formula  system  method  remark  result
isolated Ar⁰–La⁰ atom pair  lowest state found, referenced to the free atoms  scalar-relativistic r2SCAN  not checked against measurements; r2SCAN's free La atom has a configuration that isn't the lowest in CCSD(T)  interaction energy (1.6 Å apart) 21.00 eV; interaction energy (1.8 Å apart) 10.77 eV; interaction energy (2 Å apart) 5.513 eV; interaction energy (2.2 Å apart) 2.763 eV; interaction energy (2.4 Å apart) 1.297 eV; interaction energy (2.6 Å apart) 0.593 eV
thermal atomic layer deposition of Ru on Ru(0001) from RuCl4 and B2H6, with RuCl4 dosed first  doses: 10 Pa for 2 s then 100 Pa for 10 s, with 5 s purges  a mean-field microkinetic model on rev-vdW-DF2 (worse than guessing on published processes)  this model missed its lab check; self-limited growth, with solid Ru2B3 favoured  net Ru growth per cycle (100 °C) 3.8 atoms/nm²